Simulation summary

strontium zinc germanide (Sr2Zn3Ge) (space group Pmm2); DFT-r2SCAN; wavelength (dip in reflectance) 430 nm; reflectance (dip in reflectance) 28 %
Ru5Sc2SiB2 (space group P4/mbm); DFT-r2SCAN; wavelength (dip in reflectance) 520 nm; reflectance (dip in reflectance) 38 %
magnesium cobalt germanide (MgCo6Ge6) (space group Immm); DFT-r2SCAN; wavelength (dip in reflectance) 410 nm; reflectance (dip in reflectance) 39 %
SnMo6Se8 (space group R-3); DFT-r2SCAN; wavelength (dip in reflectance) 560 nm; reflectance (dip in reflectance) 41 %
Ba-Ni-Rh compound BaNi2Rh (space group Pmmn); DFT-r2SCAN; wavelength (dip in reflectance) 440 nm; reflectance (dip in reflectance) 51 %
bismuth scandium niobium oxide (BiScNbO6) (space group P4_2nm); DFT-r2SCAN; wavelength (dip in reflectance) 480 nm; reflectance (dip in reflectance) 17 %
IrCaGe2Si (space group I4mm); DFT-r2SCAN; wavelength (dip in reflectance) 430 nm; reflectance (dip in reflectance) 45 %
Sc2LaO2N (space group P-3m1); DFT-r2SCAN; wavelength (dip in reflectance) 410 nm; reflectance (dip in reflectance) 5 %